First-principles data

- amorphous indium zinc oxide with an atomic In:Zn ratio of 1:1, Zn atom (bonded to 4 O; 3.57 Å from the defect) at an O vacancy (charge +2; the missing O was bonded to 2 In and 2 Zn; nearest metals Zn at 2.4 Å, In at 2.5 Å, Zn at 2.7 Å, In at 2.8 Å and Zn at 2.9 Å): DFT (r2SCAN) (remark: such values missed their lab check; a learned potential made the glass) C_Q (e²qQ/h) of ⁶⁷Zn -23.9 MHz, electric field gradient asymmetry parameter 0.32
- transition-state structure for N diffusing into NiAl(110) (Al/Ni termination), the most weakly bound atom of an adsorbed layer of 5.7 N atoms/nm² (4 per cell), with the others left on the surface, between its most stable site up to 2.15 Å deep and that 2.15 to 4.3 Å deep: rev-vdW-DF2 frozen-host vibration frequency of the nitrogen atom for the softer of its two modes transverse to the path 543 cm-1, ν⊥(N) (higher of two modes perpendicular to the path, fixed host) 684 cm-1
- β-Si3N4(10-10) with 4.5 NH2 and 4.5 NH per nm², etch step (*N)SiF3 + H2O(g) → *NH + SiF3(OH)(g) (H2O breaking the last Si-N back bond; once the site has reacted with 2 HF; the site also has a dative bond to *NH2), 1.32 nm² cell: r2SCAN+rVV10 highest occupied level of the slab relative to the vacuum level before reaction -4.98 eV, LUMO level of the slab before the etch step (E_vac = 0) -0.89 eV, change in surface-normal dipole per cell at the TS vs. the pre-reaction surface (outward positive) -0.01 e Å
- amorphous Ga-Zn oxide (Ga:Zn = 1:1), O atom (bonded to 2 Ga and 1 Zn; 3.47 Å from the defect) at interstitial H (charge +1; as a hydroxyl; nearest metals Ga at 2.4 Å, Zn at 2.6 Å, Ga at 2.7 Å, Zn at 2.9 Å and Ga at 3.1 Å): DFT (r2SCAN) (remark: not checked against measurements; a learned potential made the glass; without the cell's charged background, about 0.2 eV higher per unit of positive charge; with the core hole its sign may differ) initial-state O 1s core-level shift (CLS) from the mean O binding energy in the defect-free film -0.48 eV, initial-state ΔBE(O 1s) vs. the same atom without the defect 0.04 eV
- SiH(CH3)3 adsorbed on Ir(111) with an Si precoverage of 7.8 nm⁻², 1.03 nm² cell: rev-vdW-DF2 q_ads (Bader) -0.04 e, ΔWF on adsorption -0.28 eV, highest-frequency harmonic mode of the adsorbate 3012 cm-1
- Ni at the coincidence interface of Cu(111) with Ta-terminated trigonal Ta2N(0001), one solute atom per 0.72 nm², matched at 13:9 surface cells, rotated by 13.9°, Ta2N strained by -1.2% and -1.2%: DFT (r2SCAN) (remark: this method missed its lab check; an idealized interface, with no sites tried inside the Ta2N; the conductor would break within itself first) Rice-Wang strengthening energy per solute atom (positive = strengthening, negative = embrittling), solute remaining on the Cu surface 0.28 eV, change in work of separation per area for cleavage that leaves the solute on copper 0.06 J/m²
- rhombohedral Bi2Te3 (R-3m), vanadium (V, which isn't a vacancy) on Bi's site: r2SCAN+rVV10 with HSE06 band edges (remark: such peaks were too low in GaN; this method missed its lab check on levels) photoluminescence peak energy for radiative recombination of a conduction-band electron with the defect in charge state 0 0.40 eV
- the reaction Hf(N(CH3)2)4(NH2)* → Hf(N(CH3)2)3(NH2)* + N(CH3)2* on Hf/N-terminated HfN(100): RPBE//rev-vdW-DF2 activation energy from the adsorbed reactant 0.55 eV
- uncovered (110) face of molybdenum, gain peak (mostly the C-H stretch of CH3 bonded to Mo and Si) in the infrared difference spectrum (after less before, reacting groups only, field normal to the surface, 20 cm-1 line width) of the step SiHMe3 → SiMe3* + H*, 1.1 nm² cell: r2SCAN+rVV10 (remark: not checked against measurements; the product may have lower forms) height-matched single-line IR intensity gained per simulation cell 5.9 km/mol
- BN (F-43m), Mn on B's site, net spin 4 μB at charge 0 and 5 μB at charge -1: DD-r2SCAN (remark: such values missed their lab check) lattice relaxation energy in charge state 0, starting from the relaxed structure of charge state -1 0.57 eV, S (q = 0, from the q = -1 geometry) 5.3, ħω_eff, charge state q = 0, along the 0/-1 configuration coordinate 96 meV, lattice relaxation energy in charge state -1, starting from the relaxed structure of charge state 0 0.60 eV, S (q = -1, from the q = 0 geometry) 5.5, ħω_eff, charge state q = -1, along the 0/-1 configuration coordinate 99 meV
- uncovered (0001) face of ruthenium, O atom (bonded to C; one of 2 alike) of intact adsorbed dicobalt hexacarbonyl tert-butylacetylene, coverage 0.63 per nm²: PBEsol ΔSCF on r2SCAN+rVV10 geometries (remark: not checked against measurements; partly dissociated, with a bond stretched by over 18%; a charge-transfer final state, so the main line may lie higher) ΔEB(O 1s) + Φ(adsorbate-free surface), relative to gaseous Co2(CO)6(HC≡CtBu), O bonded to C -1.94 eV
- amorphous indium gallium oxide with an atomic In:Ga ratio of 1:1, O atom (bonded to 3 In and 1 Ga at 1.87 to 2.31 Å), defect-free, quenched sample 7: r2SCAN with semicore states (remark: such values missed their lab check; a learned potential made the glass) nuclear quadrupole coupling constant C_Q of ¹⁷O 2.01 MHz
- amorphous indium zinc oxide with an atomic In:Zn ratio of 1:2, O vacancy with one H 2.7 Å away (charge 0; as H on metal; the missing O was bonded to 1 In and 3 Zn; the metals nearest to the vacant site are Zn at 1.8 Å, Zn at 1.9 Å, Zn at 1.9 Å, In at 2.6 Å and In at 2.9 Å): HSE06 on r2SCAN geometries (remark: not checked against measurements; a learned potential made the glass; it may ionize in a larger cell; this form is never the stable one in HSE06) square root of the second central moment of the full EPR spectrum due to In, Ga and H hyperfine interactions 17.4 mT, overall ESR hyperfine broadening from In, Ga and H nuclei (standard deviation σ, single dominant nucleus excluded) 13.7 mT, spin participation number divided by the number of atoms in the cell (N ≈ 160) 0.064
- reaction Co(CH3CH(CH3)NC(CH2)NCH(CH3)CH3)(iPr-amd)* → Co(iPr-amd)* + CH3CH(CH3)NC(CH2)NCH(CH3)CH3* on Co/Si-terminated CoSi2(110), iPr-amd: N,N'-diisopropylacetamidinate: r2SCAN+rVV10//rev-vdW-DF2 (remark: this method puts whole depositions too far uphill) surface reaction energy ΔE, each adsorbate in its own cell -2.78 eV
- elementary step Si3H8* → SiH3SiH2SiH2* + H* on CoSi(100) (Co/Si termination, CH2CHCH2 precoverage 3.4 nm⁻²), 1.17 nm² cell: rev-vdW-DF2 (remark: this method missed its lab check on clean surfaces' barriers; the layer rearranges into a higher form than its reference, and a lower one may exist; it may split as it lands) activation energy from the adsorbed reactant 0.06 eV
- Se_S in free-standing puckered monolayer SnS: r2SCAN+rVV10 (remark: an unsure charge correction; such values missed their lab check) (0/2-) transition level above the valence band 2.20 eV, (0/2-) transition level below the conduction band -0.33 eV, (0/-2) charge transition level relative to the vacuum level -2.75 eV, (2+/0) transition level above the valence band -0.31 eV, (2+/0) transition level below the conduction band 2.18 eV, (+2/0) charge transition level relative to the vacuum level -5.26 eV
- 4H-SiC, C–P complex (C_Si–P_Si), 4H polytype, charge 0, spin 1/2, on the quasi-cubic site of Si and the quasi-cubic site of Si, about C1 symmetry, nucleus: Si with 4 C at 1.88 to 1.90 Å, 2.67 Å from the atom with the most spin: hybrid DFT (HSE06) (remark: this charge is never the stable one) N↑ − N↓ in the atom's Voronoi cell 0.034 electrons, site-projected net spin of s character (PAW sphere) 0.006 electrons, spin-up minus spin-down p occupation in the atom's PAW sphere 0.007 electrons, d-orbital spin population in the atom's PAW sphere 0.007 electrons
- CuCl(110) facet, reaction Cu* + pyridine(g) → Cu(py)* (py = pyridine) at a top Cu atom (originally bonded to 3 Cl), 1.60 nm² cell: r2SCAN+rVV10 (remark: not checked against measurements; the whole slab distorted, so it may not be the real surface) reaction energy of ligand uptake -1.17 eV
- a-InGaZnO4 (6.9 OH/nm²), N atom (in C7H12NOZr; bonded to 2 C and Zr, and to Ga of the surface) of the adsorbed product of the step O-Zr(C5H5)(NMe2)2* + H2O → O-Zr(C5H5)(NMe2)(OH)* + HNMe2 (earlier: ZrCp(NMe2)3 binds at O-H and loses NMe2 as HNMe2), coverage 0.86 per nm²: PBEsol ΔSCF on r2SCAN+rVV10 geometries (remark: not checked against measurements; one small patch, and a learned potential made the glass; the surface is metastable, as it has a lower form; the product may have lower forms) shift in N 1s binding energy from N bonded to 2 C and Zr in gas-phase ZrCp(NMe2)3 (mean over 3 atoms) 0.49 eV
- amorphous In2O3, O atom (bonded to 3 In at 2.12 to 2.16 Å), defect-free, quenched sample 7: r2SCAN with semicore states (remark: such values missed their lab check; a learned potential made the glass) nuclear quadrupole coupling constant C_Q of ¹⁷O 3.81 MHz
- amorphous oxide with a metal composition of In:Ga:Zn = 1:2:1, Zn atom (bonded to 4 O; 2.74 Å from the defect) at an O vacancy (charge +2; the missing O was bonded to 1 In and 2 Ga; nearest metals In at 2.4 Å, Ga at 2.4 Å, Zn at 2.7 Å, Zn at 2.8 Å and Zn at 3.0 Å): LAK on r2SCAN geometries (remark: such values missed their lab check; a learned potential made the glass) C_Q (e²qQ/h) of ⁶⁷Zn 14.0 MHz
- reaction Si3H8* → SiH3SiH2SiH2* + H* on Si-terminated NbSi2(10-12) precovered with 7.8 CH3 per nm², 1.53 nm² cell: harmonic transition-state theory on rev-vdW-DF2 (remark: this method missed its lab check on clean surfaces' barriers; the surface itself rearranges; an adsorbed state may be short-lived; may include a further rebuilding of the surface; getting through the layer probably has a higher barrier) log10 of the reverse reaction rate per site in s⁻¹ at unit coverages and 300 °C 11.1
- BHCl2(a) → BHCl(a) + Cl(a) on the Rh(100) facet: harmonic transition-state theory on optB88-vdW//rev-vdW-DF2 (remark: the same calculation in rev-vdW-DF2 missed its lab check on barriers; further bonds break past the saddle) log10 of the forward rate constant in s⁻¹ at 200 °C 12.7, log10 of the forward rate constant in s⁻¹ at 300 °C 12.7, log10 of the forward rate constant in s⁻¹ at 400 °C 12.7, log10 of the reverse reaction rate per site in s⁻¹ at unit coverages and 300 °C 8.1, log10 of the reaction probability per gas-surface collision at 300 °C 0.0
- aqueous [Ga(C6H5N3)2(H2O)4]³⁺, octahedral, singlet, ligand bound by 2 ring N, protonated at ring N ×2; ligand, in any protonation state: benzotriazole: ωB97M-V/SMD//B3LYP-D4 with 12 explicit outer waters total intrinsic atomic orbital (IAO) charge on the outer waters 0.77 e